According to PBE, rhombohedral AlGa₂N₃ in R3, #146 ((0001) plane strained biaxially by -1.2%) (remark: without LO-TO splitting) has a highest Γ-point phonon frequency of 696 cm-1.

At the PBEsol level, In3GaO6 in R3 shows a CBM effective mass of 0.14 m₀.